| formula | case | functional | remark | result |
|---|---|---|---|---|
| a-HfO2 with each replaced O exchanged for 2 F, 2.5 per nm², starting from the bare surface | recoil ejection of HfF from the surface, HfF (bridging ligands included) kicked normal to and out of the surface, 3 Hf-O, 3 Hf-F and 1 F-Hf bonds to the surface, Hf lying 2.83 Å below the top atom, 1.19 nm² lateral cell, 0 K | r2SCAN | not checked against measurements; a learned potential made the glass | frozen-geometry removal energy E_rem of neutral HfF 21.16 eV |
| initially bare Ge(100), with buckled dimers (p(2×2)), then modified (added HCl: 1.6 per nm²) | recoil ejection of Cl from the surface, kick along the outward normal to the Cl atom, which has 1 Cl-Ge bond to the surface and is outermost, 1.28 nm² cell at 0 K | RPBE on r2SCAN geometries | the same calculation in r2SCAN missed its lab check on differences between elements' cohesive energies | neutral Cl removal energy at frozen geometry 3.42 eV |